{"compound": "zinc-blende GeSi", "space_group": "F-43m", "system": "interstitial Ag", "method": "DD-RSH-CAM", "shortest Ag–Si bond length, q = +1 [angstrom]": 2.51, "shortest Ag–Si bond length, q = 0 [angstrom]": 2.51}